Calculated properties

Task: estimate the LAK on r2SCAN geometries result for a Ga atom (bonded to 5 O; 3.52 Å from the defect) at interstitial H (charge -1; as H on metal; nearest metals In at 1.8 Å, Ga at 1.9 Å, Ga at 2.6 Å, In at 2.7 Å and Ga at 3.2 Å) in amorphous indium gallium oxide with an atomic In:Ga ratio of 1:2 (remark: such values missed their lab check; a learned potential made the glass; usually not the lowest form at this charge).
Answer: ⁷¹Ga C_Q -10.7 MHz

Q: What does HSE06 on r2SCAN geometries give for a Ga atom (bonded to 4 O; 3.02 Å from the defect) at an O vacancy (charge 0; the missing O was bonded to 1 In and 2 Ga; nearest metals In at 1.8 Å, Ga at 1.8 Å, Ga at 3.0 Å, Ga at 3.1 Å and Ga at 3.5 Å) in amorphous indium gallium oxide with an atomic In:Ga ratio of 1:5 (remark: such values missed their lab check; a learned potential made the glass)?
A: The ⁷¹Ga C_Q is 26.0 MHz.